- (110)-oriented tetragonal Zr3Ag5 surface [P4/mmm, tetragonal], t_film = 4.7 Å: PBEsol surface energy 1.36 J/m²
- (100)-oriented monoclinic Mo3IrPt2 surface [P2/m, monoclinic], t_film = 14.6 Å: r2SCAN surface energy 2.53 J/m²
- (11-20)-oriented rhombohedral MgPb3S4 surface [R-3m, rhombohedral], t_film = 4.0 Å: r2SCAN+rVV10+SOC (remark: doubtful: it includes the strain energy of another functional's geometry) surface energy 0.30 J/m²
- (110)-oriented monoclinic MgZnGa surface [C2/m, monoclinic], t_film = 11.1 Å: r2SCAN+SOC (remark: doubtful: it includes the strain energy of another functional's geometry) surface energy 1.02 J/m²
- RhInBi [F-43m], (110) surface, 11.4 Å film: HSE06 (remark: doubtful: it includes the strain energy of another functional's geometry) surface energy 0.79 J/m²
- LaVN2 [P3121], (10-10) surface, 6.4 Å film: HSE06 (remark: doubtful: it includes the strain energy of another functional's geometry) surface energy 1.19 J/m²
- (001)-oriented monoclinic AgZn4 surface [C2/m, monoclinic], t_film = 16.5 Å: HSE06 (remark: doubtful: it includes the strain energy of another functional's geometry) surface energy 0.87 J/m²
- (110)-oriented tetragonal Hf2RhAu3 surface [P4mm, tetragonal], t_film = 7.4 Å: PBEsol surface energy 1.56 J/m²